First-principles data

a-Al$_{2}$O$_{3}$ slab with 7.2 surface OH per nm², reaction O-H* + Mo(NMe2)4 → O-Mo(NMe2)3* + HNMe2 (Mo(NMe2)4 = tetrakis(dimethylamido)molybdenum) at a full inhibitor layer of bis(dimethylamino)dimethylsilane (bound by SiMe2(NMe2)2 + H* → SiC4H12N* + C2H7N; 1.8 per nm²), less one molecule per cell,, cell footprint 1.11 nm²; r2SCAN+rVV10 (remark: not checked against measurements; its electronic state is in doubt; one patch of a glass that a learned potential made; the slab has a lower form); E(separated products) − E(separated reactants): -0.61 eV
polar orthorhombic (Pca21) ZrO2 with Ge on 6.25% of the cation sites, with the dopants filling adjacent cation planes in turn, normal to the polar phase's b axis, stress-free, Zr30Ge2O64 cell; r2SCAN+rVV10; Ge effective coordination number: 4.8; mean bond length of germanium atoms: 1.867 Å; Zr effective coordination number: 6.5; mean bond length of zirconium atoms: 2.135 Å; O effective coordination number: 3.1; mean bond length of oxygen atoms: 2.109 Å
the reaction Co(cyclo[CCHCHCHCH])(CO)2* → Co(CO)2* + cyclo[CCHCHCHCH]* on Co/Si-terminated CoSi(100); RPBE//rev-vdW-DF2 (remark: the barrier may be far too high, as the path may not begin at the reactant's lowest pose; only an estimate, as no saddle converged); activation energy from the adsorbed reactant: 0.83 eV
amorphous form of InGaZnO$_{4}$, In atom (bonded to 6 O; 2.70 Å from the defect) at interstitial H (charge +1; as a hydroxyl; nearest metals In at 2.5 Å, In at 2.7 Å, Ga at 2.7 Å, Ga at 2.9 Å and In at 3.1 Å); LAK on r2SCAN geometries (remark: such values missed their lab check, which had only other elements; a learned potential made the glass); C_Q(¹¹⁵In): -99 MHz
antiparallel bilayer HfS$_{2}$ with AbC AcB stacking, vertical pressure P$_{z}$ = 4 GPa, site labels in bottom-up order, uppercase anions; rev-vdW-DF2 (remark: not checked against measurements); theoretical bandgap: 1.12 eV
non-crystalline SiC hydrogenated to 42 at.% H (cell formula Si$_{40}$C$_{44}$H$_{60}$), reaction Si-CH3 + H2 → Si-H + CH4 of one molecule with one Si-CH3 bond, at one 1.89 Å bond picked for a low transition state, with the attacked Si bonded to 3 C and 1 Si, and the leaving C to 3 H and 1 Si at angles of 107°, 107° and 119° to the bond; r2SCAN+rVV10 (remark: this method missed its lab check on reaction energies; the glass is a bond-switching model); change in Gibbs free energy for reaction plus byproduct release to the gas at 1 bar per gaseous species and 25 °C: -0.35 eV; change in Gibbs free energy for reaction plus byproduct release to the gas at 1 bar per gaseous species and 400 °C: -0.42 eV; change in Gibbs free energy for reaction plus byproduct release to the gas at 1 bar per gaseous species and 900 °C: -0.46 eV
a-SiO$_{2}$ slab with 4.1 surface OH per nm², reaction FC6H4NH2 → C6H5FN* + H* (by N-H scission, opening one of the surface's Si-O bonds), A = 1.45 nm², P = 10 Pa; transition-state theory on rev-vdW-DF2//r2SCAN+rVV10 (remark: this method missed its lab check on sticking probabilities; one patch of a glass that a learned potential made; the slab has a lower form; with estimated vibrations); log10(k/s⁻¹) from the adsorbed state at 250 °C: -4.5
gas-phase reaction [Sc(OMe)3]2 → 2 Sc(OMe)3; ωB97M(2)//PBE0-D3(BJ) (remark: not checked against measurements); ΔH$_{diss}$ at 298 K: 264.5 kJ/mol
clean Ru(0001), reaction Si(nBu)(OH)3 → C4H11O3Si* + H* (by O-H scission; Si(nBu)(OH)3 = butyltrihydroxysilane), cell footprint 1.01 nm²; RPBE//r2SCAN+rVV10 (remark: r2SCAN+rVV10 missed its lab check on barriers); activation energy E$_{a}$ referenced to the adsorbed state: 0.81 eV; transition-state energy relative to the separated reactants: 1.05 eV
beta-Si3N4 [P63/m], C on N's site next to P on Si's site, charge -1, spin 1/2, on the N site with 3 Si at a mean 1.74 Å, about Cs symmetry, nucleus: Si with 4 N at 1.71 to 1.74 Å, 5.87 Å from the atom with the most spin, mean of 2 alike; DD-PBE0 on HSE06 geometries (remark: this charge is never the stable one); N↑ − N↓ in the atom's Voronoi cell: 0.006 electrons
gas-phase dissociative electron attachment e⁻ + GeMeEt → GeEt⁻ + CH3; CCSD(T)//ωB97X-D3(BJ) (remark: not checked against measurements); thermochemical onset at 0 K: 1.85 eV
ion-pair production in the gas phase (e + GeCl$_{3}$(NH$_{2}$) → NH$_{2}$⁺ + GeCl$_{3}$⁻ + e); B2GP-PLYP-D3(BJ)//ωB97X-D3(BJ) (remark: not checked against measurements); thermochemical onset at 0 K: 10.82 eV